Relaxed structures from a DFT study of the reaction MoI4* → MoI3* + I* on Mo(110) precovered with 10.7 NH per nm²

They can include metastable forms and reference structures, such as a clean host or a free molecule. Learned potentials proposed many of the starting structures, and made any amorphous part.

A slab (H12Mo64N12), relaxed in rev-vdW-DF2 with the first 32 atoms held:
88
Lattice="10.9074 0 0 -3.6358 10.2836 0 0 0 25" pbc="T T F"
Mo 0 0 6
Mo 2.727 0 6
Mo 5.454 0 6
Mo 8.181 0 6
Mo -0.909 2.571 6
Mo 1.818 2.571 6
Mo 4.545 2.571 6
Mo 7.272 2.571 6
Mo -1.818 5.142 6
Mo 0.909 5.142 6
Mo 3.636 5.142 6
Mo 6.363 5.142 6
Mo -2.727 7.713 6
Mo 0 7.713 6
Mo 2.727 7.713 6
Mo 5.454 7.713 6
Mo 0.909 1.285 8.226
Mo 3.636 1.285 8.226
Mo 6.363 1.285 8.226
Mo 9.089 1.285 8.226
Mo 0 3.856 8.226
Mo 2.727 3.856 8.226
Mo 5.454 3.856 8.226
Mo 8.181 3.856 8.226
Mo -0.909 6.427 8.226
Mo 1.818 6.427 8.226
Mo 4.545 6.427 8.226
Mo 7.272 6.427 8.226
Mo -1.818 8.998 8.226
Mo 0.909 8.998 8.226
Mo 3.636 8.998 8.226
Mo 6.363 8.998 8.226
Mo 4.545 2.579 10.449
Mo 9.959 2.587 10.45
Mo -1.768 5.154 10.442
Mo 6.433 5.153 10.45
Mo 2.707 7.726 10.443
Mo 8.176 7.713 10.421
Mo -0.978 10.275 10.45
Mo 7.192 10.265 10.443
Mo 8.1 0.004 10.451
Mo 1.791 2.61 10.5
Mo 7.249 2.591 10.477
Mo 0.958 5.146 10.499
Mo 3.688 5.149 10.487
Mo -0.001 7.699 10.479
Mo 5.435 7.711 10.458
Mo 1.755 10.281 10.458
Mo 4.663 6.445 12.634
Mo 0.442 1.269 12.663
Mo 3.256 1.258 12.655
Mo 5.949 1.267 12.713
Mo 8.651 1.262 12.698
Mo 5.788 3.926 12.72
Mo 8.63 3.919 12.7
Mo 7.411 6.468 12.679
Mo -0.893 6.551 12.677
Mo -1.923 9.066 12.722
Mo 6.31 9.055 12.689
Mo 3.081 3.882 12.754
Mo 0.425 3.972 12.814
Mo 1.926 6.497 12.781
Mo 3.554 8.992 12.78
Mo 0.808 9.057 12.762
N 1.821 2.406 13.695
N 7.277 2.637 13.737
N -0.912 2.582 13.758
N 4.528 2.564 13.792
N 6.052 5.605 13.976
N 3.429 7.317 14.006
N 0.492 7.37 13.979
N 2.21 9.947 14.034
N 4.963 9.918 13.988
N -3.254 9.95 13.989
N -0.564 9.969 13.986
N 1.825 4.934 14.08
H 1.82 2.473 14.723
H 4.541 2.52 14.822
H 9.965 2.535 14.788
H 7.328 2.632 14.768
H 6.076 5.66 15
H 3.442 7.285 15.032
H 0.435 7.418 15.002
H 4.98 9.928 15.015
H -3.288 9.978 15.014
H -0.643 10.005 15.009
H 1.795 5.019 15.104
H 2.174 9.911 15.06
